r²SCAN predicts that Ni-substituting Ti at the [001] symmetric tilt Σ5 (210) grain boundary in CsCl-type NiAl (solute swapped for a Ni atom 2.7 Å from the plane of the boundary, one per 0.73 nm² of boundary area) (remark: not checked against measurements) has a solute segregation energy, referenced to a substitutional site in bulk NiAl (negative values favour segregation) of -0.69 eV.